Q: What does CCSD(T)//ωB97X-D3(BJ) give for gaseous Mg(iPr)Cl (name: chloro(isopropyl)magnesium) (remark: not checked against measurements)?
A: The vertical ionization potential is 8.80 eV, the IP_ad is 8.07 eV, the adiabatic EA is 0.61 eV and the VDE of the anion is 1.16 eV.

Q: What does PBE0-D3(BJ)//ωB97X-D3(BJ) give for gaseous Ru(OH)3 (name: trihydroxoruthenium) (remark: not checked against measurements)?
A: The vertical ionization potential is 8.68 eV, the IP_ad is 8.39 eV and the electron affinity at the fixed neutral geometry is 1.07 eV.

Q: What does B2GP-PLYP-D3(BJ)//ωB97X-D3(BJ) give for gaseous WSF4 (name: tetrafluorosulfidotungsten) (remark: not checked against measurements)?
A: The vertical ionization potential is 11.85 eV, the IP_ad is 11.19 eV, the electron affinity at the fixed neutral geometry is 1.72 eV, the adiabatic EA is 2.19 eV and the VDE of the anion is 2.64 eV.

Q: What does r2SCAN-D4//ωB97X-D3(BJ) give for gaseous TaOBr2 (name: dibromooxotantalum) (remark: not checked against measurements)?
A: The vertical ionization potential is 8.93 eV, the IP_ad is 8.44 eV, the electron affinity at the fixed neutral geometry is 1.67 eV, the adiabatic EA is 1.83 eV and the VDE of the anion is 1.92 eV.